With HSE06 on r2SCAN geometries, we obtain for InGaZnO₄ (R3m) containing 1.4×10²¹ cm⁻³ of Ti_Ga defects (11.1% of Ga sites) (crystal with separate Ga and Zn layers, neutral dopants in a periodic supercell, undoped r2SCAN lattice parameters, without SOC) (remark: not checked against measurements) a Fermi level position above the CBM of 1.275 eV.
With TASK on r2SCAN geometries, we obtain for GaAs (F-43m) with Si on 1.56% of the Ga sites (3.4×10²⁰ cm⁻³) (periodic array of neutral dopants, at the undoped r2SCAN lattice, no spin-orbit coupling) (remark: not checked against measurements; the sampled k-points may miss some valleys) a Fermi level position above the CBM of 0.550 eV.